Simulation summary

NbO₈ScSi₂ in I4̄m2, No. 119, on the lattice of LuSi2NbO8 by DFT (PBE) => static dielectric constant κ 19
SnSi2GeO8 in P-1 by MACE-MPA-0 (machine-learned potential) => volume per atom 9 A^3/atom
Mo3NiC2 in P63/mmc by DFT (PBE) => formation energy 0.1 eV/atom
SiH in P-3m1, -3% biaxial strain in the (0001) plane, other dimensions held by rev-vdW-DF2 => minimum optical phonon frequency ω_min at the Γ point (imaginary modes negative) 406.6 cm^-1
AuCd₂NiPb₂ in F222, No. 22 by SevenNet-l3i5 (machine-learned potential) => volume per atom 23 A^3/atom
Ti2TaNbN4 in P2/m, at 12 GPa by vdW-DF-cx => mean density of states in a window of roughly ±0.2 eV centred on EF 0.400 states/eV per atom
Ti2HgC2 in P4mm by DFT (PBE) => volume per atom 17 A^3/atom
La11Co4In9 in Cmmm by DFT (PBE) => a-axis length 15.14 Å, lattice parameter b 22.51 Å, lattice parameter c 3.839 Å
C₃Ge₃Si₅Sn in Cm, No. 8 by r2SCAN meta-GGA => mean density of states in a window of roughly ±0.4 eV centred on EF 0.203 states/eV per atom
AlGa₆N₈Y in C2/m, No. 12 by r2SCAN meta-GGA (remark: doubtful) => formation energy -0.5 eV/atom
SnTe₄Ti in P2/m, No. 10 by optB88-vdW (remark: without LO-TO splitting) => highest phonon wavenumber at q = 0 (without LO–TO splitting) 220 cm^-1
Cd3AlGaSnO8 in Cm, +1% biaxial strain in the (010) plane by PET-OMAD-S+D3(BJ) (machine-learned potential) => E_strained − E_unstrained 1.795 meV atom⁻¹, average in-plane stress (tensile positive) 2.362 GPa
Se₄SnTi, 2D sheet, on the lattice of SnGeSe4 by DFT (PBEsol) => mean density of states in a window of roughly ±0.2 eV centred on EF 0.281 states/eV per atom
O₆PbSrTi₂ in P4/mmm, No. 123, +2% biaxial strain in the (001) plane, other dimensions held by DFT (PBEsol) (remark: doubtful) => directional harmonic mean hole mass ⟨1/mh*⟩⁻¹ 1.425 m₀
CoFe₃Ni₅Pt₃ in Pmmm, No. 47, +2.25% shear strain between [001] and [100] by PET-OMat-S (machine-learned potential) => E_strained − E_unstrained 2.851 meV atom⁻¹, shearing stress (τ) 3.372 GPa
InGa2As3 in P3m1 by DFT (PBE) => volume per atom 26 A^3/atom